DD-r2SCAN gives a La atom occupying a Hf lattice site next to a C atom occupying an O lattice site in baddeleyite-type hafnium dioxide (at the O site with 4 Hf neighbors (average distance 2.20 Å), spin moment 1 μB in the 0 charge state and 0 μB in the -1 charge state) (remark: such barriers missed their lab check, and real ones can be far lower) a classical electron capture barrier at charge 0 from the configuration coordinate diagram of 0.73 eV and an activation barrier for capture of an electron at charge 0, Marcus model of 0.59 eV.
DFT-HSE06 gives a P atom occupying a N lattice site next to a Ca atom occupying a Ga lattice site in wurtzite gallium(III) nitride in P6_3mc (overall spin moment 0 μB when the defect charge is +3, 1 μB when it is +2, metastable arrangement when it is +3) (remark: it has rearranged away from the named sites; one charge is never the lowest (negative U); the same atoms are lower as another defect; from an extrapolated curve; such barriers missed their lab check, and real ones can be far lower) a classical electron capture barrier at charge +3 from the configuration coordinate diagram of 2.45 eV.
DFT-r2SCAN gives P on O's site in β-Ga2O3 in C2/m (on the O site with 4 Ga neighbours at a mean 2.01 Å, and after taking an electron on the O site with 3 Ga neighbours at a mean 1.87 Å, net spin 0 μB at charge +7 and 1 μB at charge +6) (remark: it has rearranged away from the named sites; the same atoms are lower as another defect; one charge is never the lowest (negative U); an unsure charge correction; one vibration describes it poorly; the host also self-traps holes; such barriers missed their lab check, and real ones can be far lower) a classical barrier to hole trapping by the defect in charge state +6, from configuration-coordinate curves of 1.44 eV.
HISS predicts that S on a lattice site next to B on a lattice site in silicon-I (total spin moment of 0 μB in the +1 charge state and 1 μB in the 0 charge state) (remark: from an extrapolated curve; such barriers missed their lab check, and real ones can be far lower) has a classical electron capture barrier at charge +1 from the configuration coordinate diagram of 0.30 eV.
DFT-HSE06 gives a Mn atom occupying a Zr lattice site in m-zirconium oxide (total spin moment of 3 μB in the 0 charge state and 4 μB in the -1 charge state) (remark: the host also self-traps holes; such barriers missed their lab check, and real ones can be far lower) a classical barrier to hole trapping by the defect in charge state -1, from configuration-coordinate curves of 0.11 eV and a nonradiative hole capture barrier in the Marcus approximation, charge state -1 before capture of 0.06 eV.
DFT-HSE06 gives the N vacancy next to a Ti atom occupying a Si lattice site in beta-silicon nitride (N site, CN = 3 (Si), d_avg = 1.73 Å, M = 0 μB (q = +3), 1 μB (q = +2), metastable at q = +3) (remark: one charge is never the lowest (negative U); such barriers missed their lab check, and real ones can be far lower) a classical barrier to hole trapping by the defect in charge state +2, from configuration-coordinate curves of 0.21 eV and a nonradiative hole capture barrier in the Marcus approximation, charge state +2 before capture of 0.15 eV.
HISS predicts that a S atom occupying an O lattice site in HZO in Pc (at an O site coordinated by 2 Hf and 2 Zr (mean distance 2.19 Å), magnetic moment 0 μB in charge state +4 and 1 μB in charge state +3, metastable configuration in charge state +3) (remark: it has rearranged away from the named sites; one charge is never the lowest (negative U); the carrier changes its orbital on the way; one vibration describes it poorly; an unsure charge correction; the host also self-traps holes; such barriers missed their lab check, and real ones can be far lower) has a classical barrier to hole trapping by the defect in charge state +3, from configuration-coordinate curves of 0.02 eV and a nonradiative hole capture barrier in the Marcus approximation, charge state +3 before capture of 0.07 eV.
DD-r2SCAN gives interstitial F next to a Mg atom occupying a Si lattice site in 4H-silicon carbide (h configuration on the Si sublattice, M(q = -1) = 0 μ_B, M(q = -2) = 1 μ_B, with the q = -1 state metastable) (remark: a lower electronic state was found; one charge is never the lowest (negative U); one vibration describes it poorly; such barriers missed their lab check, and real ones can be far lower) a classical electron capture barrier at charge -1 from the configuration coordinate diagram of 2.43 eV.
DFT-HSE06 gives a N interstitial in wurtzite aluminum nitride in P6_3mc (total spin moment of 0 μB in the +3 charge state and 1 μB in the +2 charge state) (remark: the carrier changes its orbital on the way; from an extrapolated curve; such barriers missed their lab check, and real ones can be far lower) a classical barrier to hole trapping by the defect in charge state +2, from configuration-coordinate curves of 0.35 eV.
DD-r2SCAN predicts that a Bi atom occupying a Si lattice site in sinoite (disilicon dinitride oxide) (total spin moment of 0 μB in the -1 charge state and 1 μB in the -2 charge state) (remark: it has rearranged away from the named sites; one charge is never the lowest (negative U); such barriers missed their lab check, and real ones can be far lower) has a classical electron capture barrier at charge -1 from the configuration coordinate diagram of 0.01 eV and an activation barrier for capture of an electron at charge -1, Marcus model of 0.01 eV.